According to HISS, Al substituting for Zn (site 1 of 2) in SrAg6Zn6 (C2/m) (1 in 12) has a N(E) within ~0.4 eV of E$_{F}$ of 0.262 states/eV per atom. At the rev-vdW-DF2 level, the (010) surface of Y2S3 (Pnma) (7.7 Å film) shows an electron affinity χ of 4.0 eV. According to AM05, Y3Ga (Cmmm) has a theoretical energy band gap of 0.0 eV. According to r²SCAN, a (001) film of MgCd4O5 (about 9 Å thick, with Zn for the outermost Cd) has a theoretical energy band gap of 1.1 eV. At the WC level, the (001) surface of TiTaMo2 (Cmcm) (6.7 Å film) (remark: doubtful: it includes the strain energy of another functional's geometry) shows a surface energy of 2.8 J/m². At the BEEF-vdW level, Ca2Pd4InSb3 (P-4m2) shows a N(E) within ~0.4 eV of E$_{F}$ of 0.497 states/eV per atom. According to r²SCAN, Ca$_{2}$EuSn$_{4}$ (Immm, no. 71) has a magnetic moment of 1.0 μB/atom. At the HSE12 level, Co$_{3}$Fe$_{5}$Ta$_{8}$V$_{8}$ (P422, no. 89) shows a theoretical energy band gap of 0.0 eV. According to HSE06, the Br$_{2}$Cl$_{4}$Cs$_{2}$Hf (100) surface (C2/m, no. 12) (6.4 Å film) has a theoretical energy band gap of 5.0 eV. At the BEEF-vdW level, Au$_{8}$Cu (I4/mmm, no. 139) shows a N(E) within ~0.2 eV of E$_{F}$ of 0.265 states/eV per atom. At the r²SCAN level, the neutral point defect Vac$_{\mathrm{Ir}}$ (site 2 of 2) in IrO$_{6}$Sc$_{3}$ (R$\bar{3}$, no. 148) (40-atom cell) (remark: doubtful: two programs disagree under PBEsol) shows a total spin moment m$_{s}$ of the cell of 3 Bohr magnetons. According to AM05, the AlCCrTa (10$\bar{1}$0) surface (P6$_{3}$mc, no. 186) (10.3 Å film) has a theoretical energy band gap of 0.0 eV. According to HSE12, the BaCs$_{2}$I$_{4}$ (100) surface (C2/m, no. 12) (13.4 Å film) has an electron affinity χ of 1.4 eV. At the optB86b-vdW level, antiperovskite Ba3SnO (Pm-3m) (remark: doubtful: it includes the strain energy of another functional's geometry) shows an enthalpy of formation of -1.6 eV/atom. At the PBEsol level, the MoPd$_{2}$ (100) surface (Cmcm, no. 63) (12.3 Å film) shows a workfunction of 5.1 eV. According to HSE06, a neutral Zn-on-Mg antisite in Mg2HgZn2Te5 (Imm2) (30-atom cell) has an average nearest-neighbor outward relaxation at the defect site of -0.100 angstrom and a largest displacement of a host atom of 0.111 angstrom.